First-principles data

Within PBEsol ΔSCF on r²SCAN+rVV10 geometries, an F atom (bonded to As of the surface) of reacted SF6 (split into F3S (with no bond to the surface), F (on In), F (on As) and F (on Ga)) on bare In0.5Ga0.5As(110) (coverage 0.69 per nm²) (remark: not checked against measurements; the alloy is an ordered stand-in; other products may be lower) is found to have a F 1s binding energy minus that of F bonded to S in gaseous SF6 of -5.57 eV.
Within HSE06 ΔSCF on r²SCAN+rVV10 geometries, an F atom (bonded to Ta; F-Ta 1.87 Å; one of 4 alike) of intact adsorbed TaF5 on amorphous SiO2 with 4.1 OH per nm² (coverage 0.69 per nm²) (remark: not checked against measurements; one small patch, and a learned potential made the glass; the surface is metastable, as it has a lower form) is found to have a F 1s chemical shift referenced to gas-phase TaF5, mean of 5 F bonded to Ta of -1.63 eV.
An F atom (in CHF2; bonded to C, and to Hf of the surface) of reacted CF2 (turned into CHF2 (with H from the slab, on Hf and O)) on a-HfO2 with OH coverage of 6.7 nm⁻² (areal coverage of 0.84 per square nanometer) was studied in HSE06 ΔSCF on r²SCAN+rVV10 geometries (remark: not checked against measurements; one small patch, and a learned potential made the glass; other products may be lower), where its F 1s binding energy minus that of F bonded to C in gaseous CF2 equals -4.58 eV.
Within r²SCAN ΔSCF on r²SCAN+rVV10 geometries, an F atom (bonded to Ta, and to Ir of the surface; one of 2 alike) of intact adsorbed TaF5 on adsorbate-free Ir (111) facet (areal coverage of 0.98 per square nanometer) (remark: not checked against measurements) is found to have a ΔEB(F 1s) + Φ(adsorbate-free surface), relative to the average over 5 F bonded to Ta in gaseous TaF5 of -3.56 eV, an initial-state part of the F 1s shift (relative to F bonded to Ta in gaseous TaF5, a mean over 5 such atoms, after adding the adsorbate-free surface's work function) of -0.49 eV and a final-state (screening) part of the F 1s shift (relative to F bonded to Ta in gaseous TaF5, a mean over 5 such atoms, after adding the adsorbate-free surface's work function) of -3.07 eV.
An F atom (bonded to Si; the lower in binding energy of 2 such) of intact adsorbed SiF4 on clean β-Si3N4(0001) surface (areal coverage of 0.67 per square nanometer) was studied in HSE06 ΔSCF on r²SCAN+rVV10 geometries (remark: not checked against measurements; the surface is metastable, as it has a lower form; partly dissociated, with a bond stretched by over 18%; at best metastable, as a reacted form is lower), where its F 1s binding energy minus that of F bonded to Si in gaseous SiF4 equals -1.60 eV.
An F atom (bonded to As of the surface) of reacted F2 (split into F (on As) and F (on Ga)) on bare GaAs(110) (coverage 0.74 per nm²) was studied in PBEsol ΔSCF on r²SCAN+rVV10 geometries (remark: not checked against measurements; other products may be lower), where its BE(F 1s) − BE(F 1s, F bonded to F in F2 gas) equals -7.53 eV.
Within r²SCAN ΔSCF, Ca on Zr's site next to F on O's site in monoclinic ZrO2 (space group P21/c) (charge -1, on the O site with 3 Zr at 2.05 to 2.16 Å, atom: F with 2 Zr at 2.11 to 2.24 Å, 1 Ca at 2.24 Å and 2 O at 2.50 to 2.63 Å, part of the defect) (remark: such values missed their lab check, which had only other elements) is found to have a F 1s binding energy minus that of fluorine substituting for oxygen in charge state +1 of -0.72 eV, an initial-state component of the F 1s XPS chemical shift, referenced to fluorine substituting for oxygen in the +1 charge state of -0.80 eV and a F 1s XPS shift due to final-state effects (referenced to fluorine substituting for oxygen in the +1 charge state) of 0.08 eV.
Within HSE06 ΔSCF on r²SCAN+rVV10 geometries, an F atom (in C5H2F6O2; bonded to C; one of 6 alike) of reacted hexafluoroacetylacetone (enol) (inserted into a surface Si-Si bond) on (2×1)-reconstructed Si(100) surface with one Si–NH2 and one Si–H per dimer, all Si–NH2 on the same side of the row (areal coverage of 0.85 per square nanometer) (remark: not checked against measurements; other products may be lower) is found to have a F 1s binding energy shift with respect to F bonded to C in Hhfac vapor, average of 6 like atoms of -2.32 eV.
Within HSE06 ΔSCF on r²SCAN+rVV10 geometries, an F atom (bonded to Si of the surface; F-surface Si 1.62 Å; one of 2 alike) of reacted ClF3 (split into Cl (on Si) and 3 × F (on Si)) on Si0.5Ge0.5(100)(2×1) surface with one hydrogen atom bonded to each end of every dimer (areal coverage of 0.82 per square nanometer) (remark: not checked against measurements; one random arrangement of the alloy; other products may be lower) is found to have a F 1s chemical shift referenced to gas-phase ClF3, mean of 3 F bonded to Cl of -3.07 eV.